Calculated properties

DFT-r2SCAN predicts that hexagonal Hf3PbB4 [#187] has a bulk modulus K of 183 GPa. DFT-r2SCAN gives Sr5NiPd2Zn2 [Cmcm] a bulk modulus K of 31 GPa. DFT-PBEsol predicts that trigonal Zr2Ta3C4Bi2 [#164] has a bulk modulus K of 109 GPa. DFT-r2SCAN gives cubic Hf10Ta6C15 [#229] a bulk modulus K of 267 GPa. DFT-r2SCAN predicts that rhombohedral Li2Be8C3N2 [#166] has a bulk modulus K of 162 GPa. DFT-r2SCAN gives orthorhombic Sc4O3N2 [#63] a bulk modulus K of 189 GPa. r2SCAN+rVV10 gives tetragonal KNaNi2Rh2AlSi3 [#99] a bulk modulus K of 46 GPa. r2SCAN+rVV10 predicts that tetragonal Ba2HfO4 [#139] has a bulk modulus K of 124 GPa. r2SCAN+rVV10 predicts that orthorhombic Sr2Ag2SeSF2 [#51] has a bulk modulus K of 65 GPa. r2SCAN+U predicts that monoclinic NaCaScWO6 [#4] has a bulk modulus K of 144 GPa. r2SCAN+rVV10 predicts that AuGeAsTe [R3m] has a bulk modulus K of 62 GPa. DFT-r2SCAN gives orthorhombic BiPtTe [#29] a bulk modulus K of 95 GPa. r2SCAN+U+rVV10 predicts that monoclinic In2W2O7 [#14] has a bulk modulus K of 56 GPa. DFT-r2SCAN predicts that Ba2La3As2S3 [I4/mmm] has a bulk modulus K of 59 GPa. r2SCAN+U gives Ba2Bi2O5 [Pbam] a bulk modulus K of 71 GPa. DFT-r2SCAN gives orthorhombic InAl2Sb3 [#36] a bulk modulus K of 51 GPa. DFT-r2SCAN predicts that monoclinic bismuth scandate has a bulk modulus K of 98 GPa. r2SCAN+rVV10 predicts that tetragonal CaLaAsTe [#123] has a bulk modulus K of 56 GPa. DFT-r2SCAN gives monoclinic Ca2AgSi2 [#12] a bulk modulus K of 59 GPa. DFT-r2SCAN predicts that tetragonal K2NiSnSe4 [#140] has a bulk modulus K of 25 GPa. r2SCAN+rVV10 predicts that tetragonal Na2ZrAl5Si2 [#139] has a bulk modulus K of 51 GPa. DFT-r2SCAN predicts that tetragonal Nb2AuSi2Sb2 [#115] has a bulk modulus K of 118 GPa. DFT-r2SCAN predicts that tetragonal Co6Zn2CN [#123] has a bulk modulus K of 221 GPa. r2SCAN+rVV10 gives monoclinic sodium tellurite [#14] a bulk modulus K of 45 GPa.